DFT results

According to PET-OMat-S (machine-learned potential), CdZnTe2 (cadmium zinc telluride) (R3m) (at 0.5 GPa) (remark: without LO-TO splitting) has an ω_max(Γ) of 167 cm^-1.
At the DFT (PBE) level, TaNiAs (tantalum nickel arsenide) (Pnma) shows a formation energy of -0.40 eV per atom.
According to DFT (PBEsol), Sc5In2N7 (scandium indium nitride) (C2/m) ((001) biaxial strain, ε = -1.5%) has a strain energy of 7.651 meV atom⁻¹ and a mean biaxial stress (tension positive) of -6.949 GPa.
According to HSE06 hybrid DFT, SrCaPCl (P4/mmm) has a calculated Eg of 0.78 eV.